Calculated properties

When alpha-SnSe ([001]–[100] shear strain: +0.75%) is calculated with LDA, the electron effective mass is 0.14 m_e.